Simulation summary

According to mBEEF, As2In4NP (P-42m) has a volume of 24.2 Å³ per atom.